bare Si(100) in the p(2×2) buckled-dimer reconstruction, surface Si atom (bonded to 3 Si, and to Si of the adsorbate; 0.2 Å below the adsorbate-free surface's top heavy atom) beside reacted SiMe3(NHSiMe3) (split into C3H9Si (on Si) and C3H10NSi (on Si)), adsorption density 0.85 nm⁻²
functional: r²SCAN ΔSCF on r²SCAN+rVV10 geometries
remark: its lab check passed, but had no case like this; other products may be lower
core-level Si 2p3/2 binding energy (from the vacuum level of the adsorbate-free surface, calibrated to one measured line): 104.12 eV
core-level Si 2p3/2 binding-energy shift (relative to the substrate's own line): -0.12 eV
initial-state part of the Si 2p3/2 shift (relative to the substrate's own line): -0.20 eV
final-state (screening) part of the Si 2p3/2 shift (relative to the substrate's own line): 0.08 eV